{"formula": "Cr3Fe3Ir2N2", "sg": "Fmmm", "xc": "GGA-PBEsol", "remark": "doubtful: the cell and its end members may not have kept one structure", "enthalpy of mixing ΔH_mix from the Pm-3m end members Cr3IrN and Fe3IrN [meV per atom]": -23.48}
{"formula": "Cr5FeIr2N2", "sg": "I4/mmm", "xc": "PET-OMat-S (machine-learned potential)", "remark": "doubtful: the cell and its end members may not have kept one structure", "enthalpy of mixing ΔH_mix from the Pm-3m end members Cr3IrN and Fe3IrN [meV per atom]": 0.326}